Calculated properties

r²SCAN+rVV10//rev-vdW-DF2 gives the reaction O3* → O2* + O* on Ir(111) precovered with 2.5 Me-amd per nm² (1.61 nm² cell, Me-amd: N,N'-dimethylacetamidinate) (remark: the same calculation in rev-vdW-DF2 missed its lab check on clean surfaces' barriers; no saddle was found on the path) an Ea,app along the proposed path (gas-phase reactant as reference) of -3.53 eV.
HSE06 on r²SCAN geometries gives an added W atom in a-HfO2 (defect charge +6, EF at mid-gap, mean over cells (lowest-energy site in each)) (remark: not checked against measurements; a learned potential made the glass) an insertion energy relative to an isolated W atom of -6.77 eV.
LAK ΔSCF on r²SCAN geometries predicts that an O atom (neighbours Ga at 1.85 Å (which has 4 O), Zn at 1.99 Å (4 O), Zn at 2.00 Å (4 O), In at 2.44 Å (5 O); 1.94 Å from the defect) at an O vacancy (charge +2; the missing O was bonded to 1 In and 2 Zn; nearest metals Zn at 2.0 Å, In at 2.2 Å, Zn at 2.4 Å, Ga at 2.7 Å and Ga at 2.7 Å) in amorphous InGaZnO4 (remark: not checked against measurements; a learned potential made the glass; without the cell's charged background, about 0.2 eV higher per unit of positive charge) has an O 1s BE shift vs. mean O BE of the defect-free film of 0.63 eV.
binary-encounter-Bethe (BEB) theory on G0W0 levels//ωB97X-D3(BJ) gives gaseous AlOCl (name: chlorooxoaluminium) (remark: not checked against measurements) an E(σ_max) for electron-impact ionization of 72 eV.
r2SCAN gives a Ga atom (bonded to 4 O at 1.81 to 1.91 Å) (the higher in coupling of 2 such) in amorphous GaZnO_x (Ga/Zn = 2/1) (pristine, quenched model 7) (remark: such values missed their lab check; a learned potential made the glass) a ⁷¹Ga quadrupolar coupling constant C_Q of 15.2 MHz and an asymmetry parameter η of the electric field gradient tensor of 0.81.
r²SCAN+rVV10 predicts that a C atom (bonded to 3 H and C) of intact adsorbed acetic acid on fluorinated anatase TiO2(101) surface holding 5.2 bridging and 5.2 terminal F per nm² (surface coverage 0.86 nm⁻²) has a d(C–H) of 1.09 Å, a length of the C–C bond of 1.48 Å and a height h above the top non-H atom of the adsorbate-free slab of 1.8 Å.
rev-vdW-DF2 predicts that the band of the Si-H stretch of SiH bonded to two Si and Sn (one mode per cell) at the reacting site before the step H* + H* → H2(g) (at the two atoms of one dimer (Si-H and Sn-H)) on Si(001)-2×1 without spectator adsorbates (2.4 nm² surface cell) has an average length of the stretching bonds of 1.505 Å.
r2SCAN gives an O atom (bonded to 3 Ga; 2.84 Å from the defect) at interstitial H (charge +1; as a hydroxyl; nearest metals Ga at 2.3 Å, Ga at 2.4 Å, Ga at 2.5 Å, Ga at 2.6 Å and Ga at 3.4 Å) in amorphous GaZnO_x (Ga/Zn = 5/1) (remark: not checked against measurements; a learned potential made the glass; includes a lasting rearrangement of the glass; without the cell's charged background, about 0.2 eV higher per unit of positive charge; with the core hole its sign may differ) an initial-state ΔBE(O 1s) vs. the O mean in the defect-free film of 0.64 eV and an initial-state chemical shift of the O 1s XPS binding energy from the same atom's defect-free value of 0.16 eV.
binary-encounter-Bethe (BEB) theory on G0W0 levels//ωB97X-D3(BJ) gives gaseous c-C4H7F (name: fluorocyclobutane) (remark: not checked against measurements) a total ionisation cross section σ_ion for 100 eV electrons of 11.2 Å², a total ionisation cross section σ_ion for 200 eV electrons of 9.22 Å², a total ionisation cross section σ_ion for 500 eV electrons of 5.56 Å² and a total ionisation cross section σ_ion for 1000 eV electrons of 3.41 Å².
HSE06 on r²SCAN geometries predicts that an O atom (bonded to 3 In and 1 Zn; 3.14 Å from the defect) at interstitial H (charge -1; as a hydroxyl; nearest metals Ga at 2.4 Å, Ga at 2.5 Å, In at 2.6 Å, In at 2.9 Å and Ga at 3.3 Å) in amorphous In-Ga-Zn oxide (In:Ga:Zn = 3:2:1) (remark: such values missed their lab check; a learned potential made the glass; metals trap two of the electrons, and in HSE06 such forms are almost never as stable as charge +1) has a ¹⁷O NMR quadrupolar coupling parameter C_Q of -2.29 MHz.
ωB97M-V/SMD//B3LYP-D4 gives Ga-P bond oxidation in an aqueous medium with Cl2 as the oxidizing agent (GaP represented by a Ga(OH)2(H2O)-PH2 cluster) (explicit solvation by 3 extra waters, 1 molar etchant, oxidation in more than one elementary step) (remark: this method missed its lab check; no saddle was found, so a constrained structure stands in for it; includes the metal's uptake of water; the metal may hold too few waters) an electronic energy of the first transition state relative to the separated reactants (P-Cl forms and Cl-Cl breaks) of -62.0 kJ/mol.
DD-PBE0 on HSE06 geometries gives a La(Hf)-Nb(Hf) pair in monoclinic HfO2 (charge +1, spin 1/2, about C1 symmetry, nucleus: Hf with 7 O at 2.02 to 2.22 Å, 2.22 Å from the atom with the most spin) (remark: the isotropic part lacks core polarization) an isotropic hyperfine coupling constant of ¹⁷⁷Hf of -7.55 MHz and a ¹⁷⁷Hf dipolar HFC A_dip (A∥ = A_iso + 2A_dip) of -0.35 MHz.
RPBE on rescaled r²SCAN geometries gives a free-standing 1.88 nm thick (101) film of Os2Al3 (I4/mmm) (31 atomic layers, both faces Al-terminated and cut 0.59 Å above the next Al layer) (remark: functionals differ widely on its moments) a largest local magnetic moment on any atom of 0.22 Bohr magnetons, a lowest signed atom-resolved magnetic moment (positive along the largest moment) of 0.00 Bohr magnetons and a net magnetic moment per 31-atom cell (sum of atomic moments) of 0.54 Bohr magnetons.
HSE06 gives a H(i)-H(i) pair in quartz-type GeO2 (charge +1, spin 1/2, about C1 symmetry, nucleus: O with 1 H at 0.98 Å and 2 Ge at 1.85 to 1.99 Å, 1.99 Å from the atom with the most spin) (remark: this charge is never the stable one) a ¹⁷O HFC principal value Aii (lowest in magnitude) of -40.6 MHz, a ¹⁷O principal hyperfine coupling constant (middle by magnitude) of -40.8 MHz, a ¹⁷O A-tensor eigenvalue of largest magnitude of -53.2 MHz and an A_iso^core(¹⁷O) of 2.32 MHz.
PBEsol (partly with r²SCAN force constants) + T-matrix and Boltzmann transport gives the point defect Mn(Si) in 4H-SiC (4H, Si(k) site, charge state -1, 4 unpaired electrons, free-carrier scattering neglected, directionally averaged) (remark: the same calculation in r2SCAN missed its lab check on dopants that give free carriers; the defect's scattering is probably a little low; leaves out scattering by the defect's spin or reorientation; rough, as its electronic state depends on the k-points; rough, as an atom is too loosely held to be harmonic; sensitive to a small gap between the defect's levels) a number density of defects degrading the 300 K lattice thermal conductivity by 10% of 1.4e+18 per cm³ and a number density of defects degrading the 300 K lattice thermal conductivity by 50% of 1.8e+19 per cm³.
PBE0-D3(BJ)/SMD//B3LYP-D4 with no outer waters and a literature proton hydration energy predicts that the aqueous equilibrium [In(C10H13N2O8)(H2O)] + H2O ⇌ [In(C10H12N2O8)(H2O)2]⁻ + H⁺ (ligand, in any protonation state: ethylenediaminetetraacetate) (remark: the same calculation in ωB97M-V/SMD missed its lab check; the method's mean absolute error on like measurements is 4.1 log units) has a pKa (25 °C) of 4.8.